First-principles data

DFT-PBE gives V₃N₂ (R3̄, rhombohedral) a B_0 of 251 GPa.
r2SCAN+rVV10 predicts that Cs₂HfHgPo₄ (I4̄2m, tetragonal) has a B_0 of 19 GPa.
r2SCAN+U predicts that NiMn(HF₂)₂F₂ (P2₁/c, monoclinic) has a B_0 of 23 GPa.
DFT-PBE gives LaNi₂Al₅ (Immm, orthorhombic) a B_0 of 95 GPa.
DFT-PBE gives NdPtCuGe2 (P4/nmm) a B_0 of 111 GPa.
DFT-PBE predicts that Heusler TmAg₂In has a B_0 of 80 GPa.
DFT-r2SCAN predicts that SrBe₂N₂ (I4/mcm, tetragonal) (NSP calculation) has a B_0 of 113 GPa.
DFT-PBE gives MgAg2Sn (Pmmn) a B_0 of 65 GPa.
DFT-r2SCAN predicts that Gd₂IrIn₈ (P4/mmm, tetragonal) has a B_0 of 72 GPa.
DFT-r2SCAN predicts that double perovskite Ca₃WO₆ has a B_0 of 132 GPa.
r2SCAN+rVV10 predicts that Ca₂Yb₂Sb₂O (I4/mmm, tetragonal) has a B_0 of 59 GPa.
DFT-PBE gives HfNb2Sn (P42/mmc) a B_0 of 137 GPa.
DFT-r2SCAN predicts that Hf₂GeO₆ (P1̄, triclinic) has a B_0 of 165 GPa.
DFT-PBE predicts that Nb₂B₃ (Cmcm, orthorhombic) has a B_0 of 278 GPa.
r2SCAN+rVV10 predicts that CsHgAs (P6₃/mmc, hexagonal) has a B_0 of 30 GPa.
DFT-r2SCAN predicts that EuPdP (P6₃/mmc, hexagonal) has a B_0 of 90 GPa.